Compound	Symmetry	Method	Volume [Å³/atom]
Hf6CuTe2	No. 189	r2SCAN	21